First-principles data

Within r²SCAN+rVV10, a TiCaN₂(100) slab (space group Pmmn) (film thickness 5.4 Å) is found to have a surface energy of 1.6 J/m2. a MoZrGe(100) slab (space group Pnma) (film thickness 10.5 Å) was studied in r2SCAN meta-GGA, where its surface energy equals 2.8 J/m2. Within PET-OMat-S (machine-learned potential), an IrMgGe(100) slab (space group P4/nmm) (film thickness 12.2 Å) is found to have a surface energy of 1.2 J/m2. an IrSr₂N₂(001) slab (space group I4/mmm) (film thickness 6.2 Å) was studied in PET-MAD-S 1.6 (machine-learned potential), where its surface energy equals 0.7 J/m2.